Simulation summary

Compound  Case  Method  Remark  ¹⁷O quadrupolar coupling constant C_Q [MHz]  EFG asymmetry parameter η
amorphous In-Ga oxide (In:Ga = 2:1)  O atom (bonded to 1 In and 2 Ga; 3.42 Å from the defect) at an O vacancy (charge +2; the missing O was bonded to 2 In and 2 Ga; nearest metals Ga at 2.3 Å, Ga at 2.3 Å, In at 2.4 Å, In at 2.4 Å and In at 3.6 Å)  r2SCAN meta-GGA  such values missed their lab check; a learned potential made the glass  6.03  0.27